First-principles data

| Formula | Symmetry | System | Method | Remark | ¹¹⁹Sn isotropic hyperfine parameter [MHz] | Axial component b of the tin-119 hyperfine tensor (A∥ = A_iso + 2b) [MHz] |
|---|---|---|---|---|---|---|
| rutile tin dioxide | P42/mnm | Sb_Sn-Al_Sn complex, charge +1, spin 1/2, about C1 symmetry, nucleus: Sn with 6 O at 2.06 to 2.11 Å, 3.67 Å from the atom with the most spin | r2SCAN on HSE06 geometries | the isotropic part lacks core polarization | 34.1 | -0.45 |